First-principles data

CsTl2Sb2Cl9 (No. 164) by r2SCAN + SOC → r2SCAN gap with the coupling 1.98 eV
MgRhSi (No. 129) by r²SCAN → permittivity at 633 nm (ε1) -1.7, permittivity at 633 nm (ε2) 16
MnNi2Zn (No. 225) by r²SCAN → reflectance (450 nm) 43 %, reflectance (550 nm) 52 %, reflectance (633 nm) 54 %, reflectance (650 nm) 56 %
La6O5N (No. 12) by r²SCAN → volume 17 Å³/atom
C12H12Cu2O4S4 (P21/c) by r2SCAN+rVV10 → electron density of states mass 5.8 m_e, effective density of conduction states at 300 K 3.5e+20 per cm³, distance to the next conduction band 0.00 eV, hole mass 25 m_e, hole density of states mass 15 m_e, effective density of valence states at 300 K 1.4e+21 per cm³
SrRhIrGa2 (No. 119) by r²SCAN → field gradient Vzz (Ga) -3.26 ×10²¹ V/m², field gradient's asymmetry (Ga) 0.87, quadrupole coupling size (Ga) 13.5 MHz, highest NQR line (Ga) 7.56 MHz
Yb3Co2H12 (P-3m1) by r²SCAN → wavelength (dip in reflectance) 680 nm, reflectance (dip in reflectance) 9 %
CsLiTiCl6 (P312) by r2SCAN+rVV10 → electron mass (in the ab plane) 7.8 m_e, electron mass (along c) 42 m_e